DFT results

Compound, Symmetry, Method, Shear modulus [GPa], Young's modulus (Y) [GPa], experiment
CoCu2Ga7, P4/mnc, DFT-r2SCAN, 42, 113, -
InBiY2O7, "P-1, triclinic", DFT-r2SCAN, 76, 196, -
Hf3Si2, P4/mbm, DFT-r2SCAN, 105, 255, -
W3RbTe3, "P6_3/m, hexagonal", r²SCAN+rVV10, 22, 55, -
Cs5As3O10, C2/c, r²SCAN+rVV10, 14, 35, -
Bi6CuNi, "Pmn2_1, orthorhombic", DFT-r2SCAN, 13, 33, -
Sc6CO6, "R-3m, rhombohedral", DFT-r2SCAN, 87, 222, -
Cu3CsS2, "P-3m1, trigonal", r²SCAN+rVV10, 10, 27, -
UCoBa2O6, "Fm-3m, cubic", r²SCAN+U, 52, 137, -
Li2VO4H, "P2_1, monoclinic", r²SCAN+rVV10, 23, 60, -
Ti3Ge, "I4/mmm, tetragonal", DFT-r2SCAN, 67, 170, -
W2Ti3Si3C, "P6_3/mcm, hexagonal", DFT-r2SCAN, 136, 337, -
Ga3Ru2Mn, "P4/mmm, tetragonal", DFT-r2SCAN, 78, 202, -
VTaO5, "P2_1/c, monoclinic", r²SCAN+U+rVV10, 38, 85, -
BiNiLi, "F-43m, cubic", r²SCAN+rVV10, 27, 72, -
rock salt chromium nitride, -, DFT-r2SCAN, 194, 468, Young's modulus = 400 GPa (298 K)
Mg2ScSbO6, R-3, DFT-r2SCAN, 96, 240, -
Pb2AuPd5, "P4/mmm, tetragonal", DFT-r2SCAN, 32, 88, -
Mg2Ca, "P6_3/mmc, hexagonal", DFT-r2SCAN, 23, 55, shear modulus = 21.3 GPa (Voigt average from measured stiffnesses)
Mg2IrZn, Fm-3m, r²SCAN+rVV10, 37, 99, -
V2NaO5, "P2_1/m, monoclinic", DFT-PBEsol, 23, 57, -
Hg2NiS, "R3m, rhombohedral", DFT-r2SCAN, 8, 22, -
W10V2N13, "I4/mmm, tetragonal", DFT-r2SCAN, 220, 542, -
Ga2Nd2SrO7, "P2_1/c, monoclinic", DFT-r2SCAN, 44, 115, -